Computed values

We ran DFT-HSE06 on Ga substituting for Al (next to 8 Al and 6 Mo) in tetragonal Al₃Mo₄ [I4/mmm, tetragonal] (1 in 15) and found that its substitution energy E_sub is 0.27 eV.

We ran vdW-DF-cx on In substituting for Ga in rhombohedral Ga₂AuLa [R3̄m, rhombohedral] (1 in 16) (remark: doubtful: it includes the strain energy of another functional's geometry) and found that its substitution energy E_sub is 0.45 eV.